## clean ruthenium (0001) surface, reaction Ru(EtCp)2 → C14H17Ru* + H* (by C-H scission; Ru(EtCp)2 = bis(ethylcyclopentadienyl)ruthenium) at a full inhibitor layer of benzoic acid (bound by PhCOOH → C7H5O2* + ½ H2; 1.9 per nm²), less one molecule per cell,, surface cell area 1.57 nm²
r2SCAN+rVV10 results
remark: an unconfirmed saddle; the inhibitors move aside, over an unknown barrier
Bader atomic charge of the Ru atom taking part in the reaction, at the transition state: 0.10 e
Bader atomic charge of the C atom taking part in the reaction, at the transition state: -0.26 e
Bader atomic charge of the H atom taking part in the reaction, at the transition state: -0.01 e